Simulation summary

| compound | symmetry | system | method | result |
|---|---|---|---|---|
| zinc-blende GaSb (110) surface | - | 8.6 Å thin film | PET-OMat-S+D3(BJ) (machine-learned potential) | specific surface energy 0.67 J/m2 |
| monoclinic Al₃GaAs₃Sb | Pm, monoclinic | - | PET-MAD-S 1.6 (machine-learned potential) | G_Hill 36.69 GPa; aggregate Young's modulus Y (VRH) 92.05 GPa; highest phonon frequency at q = 0 for the cell used in the calculation 365.2 1/cm; mixing energy relative to Al₄As₃Sb and Ga₄As₃Sb in the Pmm2 structure 1.524 meV atom⁻¹; VRH Poisson's ratio 0.255; empirically estimated Vickers hardness 5.540 GPa |
| LiBiCl4 | C2/m | sheet, 2 layers | PBE+D3(BJ) | energy of cleavage 0.18 J/m2 |
| monoclinic ScGa₂AlN₄ | P2/m, monoclinic | - | HSE06 | theoretical band gap 2.60 eV |
| Ge2Si | I-4m2 | - | HSE03 | theoretical band gap 0.97 eV |
| orthorhombic ordered CuSe₀.₅Te₀.₅ | Pmm2, orthorhombic | neutral Se vacancy, supercell of 32 atoms | LDA | electronic DOS in a window of about ±0.4 eV centered on the Fermi energy 0.478 states/eV per atom |
| rhombohedral CdHgZn₃S₅ (11-20) surface | R3m, rhombohedral | 3.9 Å thin film | PBEsol | VBM depth below vacuum 6.00 eV |
| rhombohedral Ti₄C₃N | R-3m, rhombohedral | N-site P, 1 in every 4 substituted | PBEsol | lattice parameter a 3.058 Å; c-axis lattice parameter 29.91 Å; average distance from the dopant site to its 6 nearest neighbors 2.298 Å; relative change in mean atomic volume 3.570 % |
| tetragonal ScTaO₄ | I-4m2, tetragonal | - | PBEsol | relative permittivity ε_r (electronic contribution, averaged over directions) 4.803; long-wavelength refractive index n_∞ averaged over polarisation directions 2.192; signed birefringence (n_ε − n_ω) -0.087 |
| fluorite CaF₂ | - | neutral Ca vacancy, supercell of 24 atoms | PBEsol | total spin magnetic moment of the cell 2 μ_B; largest local spin magnetic moment μ_spin 0.182 μ_B |
| orthorhombic GeSi₅ (010) surface | Imm2, orthorhombic | hydrogen-terminated film, 5.8 Å thick | HSE06@PBE | theoretical lowest direct bandgap 2.127 eV |
| monoclinic Hf₃S₄Se₂ | C2/m, monoclinic | two-dimensional (2D) nanosheet, 1 monolayer | PBE0@PBE | VBM depth below vacuum 6.66 eV |
| rhombohedral ordered Sn₀.₂₅Ge₀.₇₅ (11-20) surface | R3m, rhombohedral | hydrogen-terminated film, 8.3 Å thick | r²SCAN | z_max − z_min of the non-H nuclei in the slab 6.436 Å; minimum pair distance r_min (H atoms omitted) 2.443 Å |
| WC-type NbN (11-20) surface | P-6m2, hexagonal | 8.8 Å thin film | PBEsol | specific surface energy 3.22 J/m2 |
| Pt2Al3 | P-3m1 | (10-10) surface, 7.3 Å film | PBEsol | avg. NN distance r_NN 2.468 Å; height difference between the highest and lowest nuclei in the film 5.829 Å; shortest interatomic distance 2.429 Å |
| hexagonal MoSSe | P6₃mc, hexagonal | two-dimensional (2D) nanosheet, number of layers: 3 | HSE06@PBE | theoretical lowest direct bandgap 1.054 eV |